* lanthanum yttrium aluminum oxide (La2YAl3O9) (No. 164): SevenNet-l3i5 (machine-learned potential) volume 10.8 A^3/atom
* intermetallic NiAg (No. 194): LDA volume 13.1 A^3/atom